{"compound": "Ag2Ti4O9", "space_group": "C2/m", "system": "V_{Ag}, site 4i at 0.02 0 0.38", "method": "r²SCAN with HSE06 band edges", "remark": "further charges may be stable", "(0/-) charge transition level above the VBM [eV]": 0.76, "(0/-) charge transition level below the CBM [eV]": 2.42}
{"compound": "BaTiO3", "space_group": "Amm2", "system": "interstitial H", "method": "HSE06 hybrid DFT", "remark": "further charges may be stable; By its imaginary polar vibration the perfect crystal would distort at 0 K, and these numbers are for the undistorted form", "(+/0) charge transition level above the VBM [eV]": 3.33, "(+/0) charge transition level below the CBM [eV]": 0.59}
{"compound": "Zn3BeTe4", "space_group": "P-43m", "system": "V_{Te}", "method": "DD-RSH-CAM", "remark": "further charges may be stable", "(2+/0) charge transition level above the VBM [eV]": 1.02, "(2+/0) charge transition level below the CBM [eV]": 2.13, "(0/2-) charge transition level above the VBM [eV]": 1.92, "(0/2-) charge transition level below the CBM [eV]": 1.24}
{"compound": "Ag2ScInO4", "space_group": "P-3m1", "system": "Zr on Sc's site", "method": "HSE06 hybrid DFT", "(+/0) charge transition level above the VBM [eV]": 2.13, "(+/0) charge transition level below the CBM [eV]": 0.05}
{"compound": "wolframite-type MgMoO4", "space_group": "P2/c", "system": "interstitial Mg", "method": "DD-RSH-CAM", "remark": "further charges may be stable", "(2+/+) charge transition level above the VBM [eV]": 3.59, "(2+/+) charge transition level below the CBM [eV]": 1.46, "(+/0) charge transition level above the VBM [eV]": 3.95, "(+/0) charge transition level below the CBM [eV]": 1.10}
{"compound": "delafossite CuGaO2", "space_group": "R-3m", "system": "F on O's site", "method": "HSE06 hybrid DFT", "(+/0) charge transition level above the VBM [eV]": 2.38, "(+/0) charge transition level below the CBM [eV]": 0.07}
{"compound": "zircon (ZrSiO4)", "system": "nearest-neighbor F_{O}–N_{O} pair", "method": "PBE0", "remark": "F_O–N_O(+5) may not be converged; the host may rearrange around F_O–N_O(+5)", "(5+/2+) charge transition level above the VBM [eV]": 1.28}
{"compound": "o-hafnia", "space_group": "Pca21", "system": "nearest-neighbor Sr_{Hf}–H_{i} pair", "method": "PBE0", "remark": "the host may rearrange around Sr_Hf–H_i(+1)", "(+/-) charge transition level above the VBM [eV]": 1.43}
{"compound": "SrAs", "space_group": "P-62m", "system": "Se_{As}, site 4h at 1/3 2/3 0.21", "method": "r²SCAN+rVV10 with HSE06 band edges", "remark": "further charges may be stable", "(0/-) charge transition level above the VBM [eV]": 0.23, "(0/-) charge transition level below the CBM [eV]": 0.43}
{"compound": "AgCuZnSnSe4", "space_group": "I-4", "system": "F on Se's site", "method": "r²SCAN+rVV10 with HSE06 band edges", "(+/-) charge transition level above the VBM [eV]": 0.47, "(+/-) charge transition level below the CBM [eV]": 0.32}
{"compound": "BiTeI", "space_group": "P21/m", "system": "Bi vacancy", "method": "HSE06 hybrid DFT", "(+/-) charge transition level above the VBM [eV]": 0.77, "(+/-) charge transition level below the CBM [eV]": 0.95, "(-/3-) charge transition level above the VBM [eV]": 1.19, "(-/3-) charge transition level below the CBM [eV]": 0.54}
{"compound": "(H3O)LiSO4", "space_group": "Pna21", "system": "O_{i}", "method": "HSE06 hybrid DFT", "(-/2-) charge transition level above the VBM [eV]": 4.54, "(-/2-) charge transition level below the CBM [eV]": 3.15}